HfMo$_3$Se$_2$Te$_6$ [P3m1, no. 156]
functional: rVV10
frequency of the lowest Γ-point optical mode (negative values denote imaginary frequencies): 12.71 cm⁻¹